Simulation summary

the gas-phase DEA reaction SiFBr$_2$I + e⁻ → SiFBr$_2$⁻ + I was studied in PBE0-D3(BJ)//ωB97X-D3(BJ) (remark: not checked against measurements), where its thermochemical threshold energy at 0 K equals 0.22 eV.

Within PBE0-D3(BJ)//ωB97X-D3(BJ), the gas-phase dissociative electron attachment e⁻ + Si(NEt2)(OMe)3 → Si(OMe)3 + NEt2⁻ (remark: not checked against measurements) is found to have a thermochemical threshold energy at 0 K of 3.54 eV.

Within B2GP-PLYP-D3(BJ)//ωB97X-D3(BJ), the gas-phase dissociative ionization e⁻ + HfF(NMe2) → HfF + NMe2⁺ + 2 e⁻ (remark: not checked against measurements; a ground state's spin is unsure; the ion is taken intact, though it has a lower isomer) is found to have a thermochemical threshold energy at 0 K of 12.83 eV.

Within ωB97M-V//ωB97X-D3(BJ), the gas-phase dissociative electron attachment e⁻ + SiMe2(OH)2 → SiMe2(OH)⁻ + OH (remark: not checked against measurements) is found to have a thermochemical threshold energy at 0 K of 4.79 eV.

the gas-phase dissociative electron attachment e⁻ + GeCl2(OH2) → GeCl(OH2)⁻ (as loosely held pieces) + Cl was studied in r²SCAN-D4//ωB97X-D3(BJ) (remark: not checked against measurements), where its thermochemical threshold energy at 0 K equals 2.86 eV.

Within ωB97M-V//ωB97X-D3(BJ), electron-impact cracking of GeCl$_2$(C$_2$H$_4$) gas to GeCl(C$_2$H$_4$)⁺ + Cl + 2e⁻ (remark: not checked against measurements) is found to have a thermochemical threshold energy at 0 K of 10.68 eV.

ion-pair production in the gas phase (e + AlH(OH)$_2$ → AlH(OH)⁺ + OH⁻ + e) was studied in r²SCAN-D4//ωB97X-D3(BJ) (remark: not checked against measurements), where its thermochemical threshold energy at 0 K equals 10.96 eV.

the gas-phase dissociative ionization e⁻ + Mo(tBu)F5 → MoF5⁺ + tBu + 2 e⁻ was studied in r²SCAN-D4//ωB97X-D3(BJ) (remark: not checked against measurements), where its thermochemical threshold energy at 0 K equals 10.77 eV.